Q: What does r²SCAN on r²SCAN+rVV10 geometries give for a C atom (bonded to H and 2 C, and to 2 Co of the surface; one of 2 alike) of intact adsorbed RuCp2 on clean Co(0001) surface (coverage 1.19 per nm²) (remark: partly dissociated, with a bond stretched by over 18%; at best metastable, as a reacted form is lower)?
A: The ground-state q_Bader(C) is -0.24 e, the atoms-in-molecules (AIM) charge on C with the core vacancy present and its charge counted is -1.12 e and the increase in the adsorbate's Bader electron population with the core hole (an overestimate of the charge transfer) is 0.88.

Q: What does PBE0-D3(BJ)//ωB97X-D3(BJ) give for the gas-phase ligand-exchange reaction Hf(N(CH3)2)4 + SiCl4 → Hf(N(CH3)2)3Cl + SiCl3N(CH3)2 (remark: not checked against measurements; a far lower saddle may exist)?
A: The ΔH‡ (298 K, singlet path, vs. separated reactants) is -49.8 kJ/mol.

Q: What does DD-PBE0 give for the O-site Cl dopant in amorphous InGaZnO (In/Ga/Zn = 1/3/6) (remark: a learned potential made the glass; not checked against measurements; some of the neutral vacancies are shallow in r2SCAN, and may ionise in a larger cell)?
A: The standard deviation over sites of the Fermi level, counted upwards from the conduction band minimum, at which the ion takes two electrons and parts into a neutral O vacancy and a distant ion (charge +1) is 0.37 eV.

Task: estimate the RPBE//r²SCAN+rVV10 result for the reaction 1/2 H2(g) → H(surface) on initially bare Mo(100), after adsorbing 20.2 H per nm² (0.79 nm² cell) (remark: r2SCAN+rVV10 missed its lab check; r2SCAN+rVV10's magnetism here may be an artefact).
Answer: mean energy change of the reaction on going from zero to this coverage -0.47 eV and ΔEr averaged over the coverage interval starting at 15.2 nm⁻² and ending at this coverage -0.45 eV

Task: estimate the r²SCAN+rVV10 result for a neutral As atom on Si's site in clean Si(001)-2×1, strained by −1.5% in its plane (2.29 nm² cell) (remark: this method missed its lab check; a carrier lies partly on the slab's underside; may include the trapping of the dopant's carrier).
Answer: E_seg (9th → 6th atomic layer), negative when favorable -0.12 eV

Task: estimate the rev-vdW-DF2 result for SiCl2I2* → SiClI2* + Cl* on Si/Ti-terminated Ti5Si3(0001) (remark: this method missed its lab check; the program warned about an electronic state; it probably has a faster way to split; only an estimate, as no saddle converged; a reactant or product has no intact minimum).
Answer: transition-state energy referenced to the vapour-phase reactant -2.99 eV

Q: What does rev-vdW-DF2//r²SCAN+rVV10 give for a neutral Ga atom on Si's site in hydrogen-terminated Si(001)-2×1 surface (2.36 nm² cell) (remark: r2SCAN+rVV10 missed its lab check; a state is metallic, and so sensitive to the k-mesh)?
A: The E_seg (9th → 6th atomic layer), negative when favorable is 0 eV and the segregation energy from the ninth atomic layer to the top atomic layer, with that site's H gone to the gas as ½ H2 (negative if favourable) is -0.22 eV.

Q: What does r²SCAN molecular dynamics give for the recoil ejection of N from the surface of initially bare Cu(110), then modified (added N: 16.7 per nm²) (kick along the outward normal to the N atom, which has 4 N-Cu bonds to the surface and lies 0.05 Å below the highest atom, 0.72 nm² cell at 0 K, one trajectory after a recoil of 6.146 eV)?
A: The site-projected magnetic moment of the N (atomic spheres) at 102.19 fs is 1.90 μB.

Q: What does RPBE on r²SCAN geometries give for vacancy-mediated tantalum diffusion in cubic OsAl [Pm-3m] (on Al's site, paired with a vacancy of Al) (remark: the same calculation in r2SCAN missed its lab check)?
A: The extrinsic diffusion activation energy (fixed vacancy concentration) is 4.66 eV.

Q: What does HSE06-D3(BJ)//r²SCAN+rVV10 give for the reaction O-H* + BCl3 → O-BCl2* + HCl (first ligand exchange) on hydroxylated monoclinic HfO2(-111) surface bearing 2.3 terminal OH, 2.3 bridging OH and 2.3 H2O per nm² (1.31 nm² cell)?
A: The calculated band gap of the thin slab before the reaction step (surface states included) is 5.85 eV, the pre-reaction HOMO level of the slab relative to E_vac is -7.28 eV and the lowest unoccupied eigenvalue of the slab prior to the step (E_vac = 0) is -1.43 eV.

Task: estimate the r²SCAN result for interstitial ruthenium (Ru_i) diffusion in trigonal Ta2C (tantalum hemicarbide) [P-3m1] (remark: not checked against measurements).
Answer: migration barrier within the (001) plane 2.92 eV and upper limit on the migration energy for diffusion in all three dimensions 3.83 eV

Q: What does GGA-PBEsol give for an isolated S adatom on W(211)?
A: The shortest distance to an W atom at the most stable adsorption site is 2.39 Å, the height above the topmost atom of the clean surface at the most stable adsorption site is 1.32 Å, the Bader charge at the preferred adsorption site is -0.84 e and the abs(ms) of the adatom from Hirshfeld partitioning, lowest-energy adsorption site is 0.00 μB.

Q: What does harmonic transition-state theory on rev-vdW-DF2 give for the reaction Rh(CH2CHCHCH2)(Cp)* + O* → Rh(CH2CHCHCH2)* + cyclo[CH(O)CHCHCHCH]* on Rh(100) (remark: this method missed its lab check on barriers; only an estimate, as no saddle converged)?
A: The log10 kb (s⁻¹ per site, unit coverages) at 300 °C is 1.0.

Task: estimate the HSE result for a phosphorus interstitial in rhombohedral barium titanate.
Answer: d_min(P–O), q = +5 1.51 Å, d_min(P–O), q = +3 1.54 Å, d_min(P–O), q = +2 1.56 Å and d_min(P–O), q = -1 1.61 Å

Q: What does HISS give for an antimony atom occupying a lanthanum lattice site in hexagonal lanthanum oxide [P-3m1] (net spin 1 μB at charge -1 and 0 μB at charge -2, in a metastable form at charge -2) (remark: one charge is never the lowest (negative U); the host also self-traps holes; such barriers missed their lab check, and real ones can be far lower)?
A: The Marcus activation energy for hole capture by the defect in charge state -2 is 1.72 eV.

Task: estimate the optB88-vdW//rev-vdW-DF2 result for H loss from cyclo[CCH2CH2CCHCH2CHCH]* to the surface, giving cyclo[CCCH2CH2CCHCH2CH]* + H*, on Ir(100) (remark: the same calculation in rev-vdW-DF2 missed its lab check).
Answer: reaction barrier measured from the adsorbed reactant 0.16 eV

Q: What does ωB97M-V//r²SCAN+rVV10 give for the reaction Zr(NMe2)2* + 2 F* → Zr vacancy + ZrF2(NMe2)2(g) at a top Zr atom (originally bonded to 6 F) on amorphous ZrF4 (1.39 nm² cell) (remark: not checked against measurements; a state may be metastable; one site of one small amorphous model)?
A: The energy change on desorption of the etch product is 3.41 eV.

Q: What does r²SCAN give for the hafnium-fluorine pair (Hf_Si–F_i) in quartz (silica) [P3_221] (net spin 0 μB at charge +1 and 1 μB at charge 0, in a metastable form at charge +1) (remark: the same atoms are lower as another defect; one charge would lose its carrier to a band; such values missed their lab check)?
A: The reorganisation energy λ for q = 0, starting at the q = +1 equilibrium geometry is 3.52 eV.

Task: estimate the TASK result for an extra germanium atom in an interstitial position near the boundary between HfO2/SiO2 and the (001) face of Si0.75Ge0.25 strained to match silicon (0.9 Å into the Si0.75Ge0.25 from interface 4, the lower (001) face of Si0.75Ge0.25 against SiO2, bonded to 3 O at charge +2, bonded to 2 Si at charge -1) (remark: one site in one model; one charge is only metastable; the same calculation in HSE06 missed its lab check).
Answer: (+1/0) charge transition level above the VBM of Si0.75Ge0.25 -0.34 eV and (0/-1) charge transition level above the VBM of Si0.75Ge0.25 1.43 eV

Task: estimate the r²SCAN+rVV10 result for clean TiC(100) with adsorbed HBr (coverage 0.82 per nm², intact) (remark: this method missed its lab check; at best metastable, as a reacted form is lower in r2SCAN+rVV10).
Answer: adsorption energy E_ads (negative = exothermic) -0.33 eV

Q: What does HSE06 ΔSCF on r²SCAN+rVV10 geometries give for a C atom (in C2H6Al; bonded to 3 H and Al; one of 2 alike) of the adsorbed product of the step AlMe3 → AlMe2* + Me* on pristine p(2×2)-reconstructed Ge(100) with buckled dimers (coverage 0.78 per nm²) (remark: not checked against measurements; the product may have lower forms)?
A: The chemical shift of the carbon 1s binding energy relative to carbon bound to 3 H and Al in vapour-phase trimethylaluminium is -1.74 eV.

Q: What does r²SCAN give for one oxygen atom introduced into the amorphous ZrB2 structure (in one cell, at the most stable site, with nearby atoms Zr 2.15, Zr 2.16, Zr 2.16, Zr 2.30, Zr 2.49 Å away) (remark: a most stable site has a host atom moved to another place, and a lower one may have been missed; a learned potential made the glass)?
A: The vibrational frequency ν_min of O (lowest of 3 modes, fixed host) is 305 cm⁻¹, the frequency of the second-lowest of the three oxygen vibrational modes with the host held fixed is 455 cm⁻¹ and the vibrational frequency ν_max of O (highest of 3 modes, fixed host) is 528 cm⁻¹.

Q: What does ωB97M-V/SMD//B3LYP-D4 give for the formation of HCl and SiH2(OH)(OSiH3) from HOCl and SiH2(OH)(SiH3) in aqueous solution (undissociated molecules at 1 mol/L in pure water, no explicit solvent) (remark: checked against only a few measurements)?
A: The free energy of reaction ΔGr (T = 25 °C) is -452.2 kJ/mol and the electronic reaction energy ΔE is -458.6 kJ/mol.

Q: What does CCSD(T)//ωB97X-D3(BJ) give for dissociative electron attachment to gas-phase TiCl4(AsH3) producing TiCl4⁻ and AsH3 (remark: not checked against measurements; some of this molecule's thresholds have a large triples correction)?
A: The thermodynamic threshold (T = 0 K) is -2.71 eV.

Q: What does HSE give for O on N's site with added H near the interface of Si3N4 on the polar faces of Al0.25Ga0.75N (4.1 Å into the Al0.25Ga0.75N from interface 1, the metal face, (0001), of Al0.25Ga0.75N against Si3N4) (remark: one site in one model; not checked against measurements)?
A: The hydrogen binding energy (positive when bound, relative to the free atom) for a charge-conserving reaction at q = +1 is -0.19 eV.

Task: estimate the RPBE at r²SCAN's lattice result for the nitrogen-hydrogen pair (N_O–H_i) in cubic yttrium oxide (charge 0, C1 symmetry, local vibrational mode: the highest of 3, mainly a stretch of N-H).
Answer: vibrational frequency in the harmonic approximation 3213 cm⁻¹

Q: What does rev-vdW-DF2 give for a 4-atom Cu cluster on bare Si(100), with buckled dimers (p(2×2)) (lowest form found, unreacted with the surface) (remark: the same calculation in r2SCAN+rVV10 missed its lab check; may include a change of the surface itself; an atom lies within the surface; includes the cost of raising sunken adatoms to the surface; the intact adatom is only metastable)?
A: The energy per atom to break the cluster up completely into isolated adatoms on the surface is 0.19 eV and the detachment energy of one atom to an isolated adatom is 0.26 eV.

Q: What does r²SCAN give for titanium on a lattice site in diamond (carbon) (net spin 1 μB at charge +1 and 0 μB at charge 0) (remark: one charge would lose its carrier to a band; this method missed its lab check)?
A: The transition level ε(1+/0) measured from the VBM is -0.26 eV and the transition level ε(1+/0) measured down from the CBM is 4.61 eV.

Task: estimate the r²SCAN result for a free-standing (010) nanofilm (thickness 0.64 nm) of orthorhombic Cu3Al [Pmmn] (with the a axis shorter than b, 5 atomic layers, both faces Al/Cu-terminated, 300 K, current along [100], by projection on atomic spheres).
Answer: relative contribution of atomic layer 1 from the top (aluminum and copper) to the ballistic conductance 17.6 %, G_layer/G_total (ballistic, layer 2 from the top, Cu) 24.7 % and relative contribution of atomic layer 3 from the top (aluminum and copper) to the ballistic conductance 15.5 %

Task: estimate the r²SCAN+rVV10//rev-vdW-DF2 result for the reaction Ni(tmeda)Cl2(g) + 6 SiH3Cl(g) → NiSi2(s) + tmeda(g) + 4 SiH2Cl2(g) + 5 H2(g) (tmeda: tetramethylethylenediamine) (remark: this method missed its lab check, putting depositions too far uphill).
Answer: ΔE_elec of reaction -1.94 eV, thermodynamic driving force as ΔG of reaction at 200 °C, each gas at 1 bar -3.79 eV, thermodynamic driving force as ΔG of reaction at 300 °C, each gas at 1 bar -4.12 eV and thermodynamic driving force as ΔG of reaction at 400 °C, each gas at 1 bar -4.46 eV

Q: What does r²SCAN+rVV10//rev-vdW-DF2 give for SiH2I2 adsorbed on Si-terminated MnP-type RhSi(011) (axes b < a < c) precovered with 4.4 PF3 per nm² (1.58 nm² cell) (remark: the same calculation in rev-vdW-DF2 missed its lab check on clean surfaces; an adsorbed state may be short-lived; it may split as it lands; it binds differently on the clean surface)?
A: The E_ads − E_ads(clean surface), positive if weaker is 0.41 eV.

Q: What does TASK give for Zn on Hf's site near the interface of amorphous HfO2 on amorphous InGaZn4O7 (1.1 Å into the amorphous HfO2 from interface 2, at a site bonded to 6 O) (remark: one site in one model; involves a charge at which the stack's own anions bond to each other; not converged with the cell's size; the same calculation in HSE06 missed its lab check)?
A: The thermodynamic charge-state transition energy (0/-2) measured from the valence band top of amorphous InGaZn4O7 is 0.34 eV.